DFT-PBEsol gives the band of the O-C stretch of CH3 bonded to O (mixed with the Si-O stretch of O bonded to C and Si; 3 modes per cell) at the reacting site after the step O-H* + Si(nPr)(OMe)3 → O-Si(OMe)3* + C3H8 on α-cristobalite SiO<sub>2</sub>(101) with a single-silanol density of 4.9 nm⁻² (lateral cell size 1.6 nm²) (remark: not checked against measurements; the product may have lower forms) an infrared intensity I<sub>⊥</sub> (per cell, field perpendicular to the surface plane) of 200 km/mol.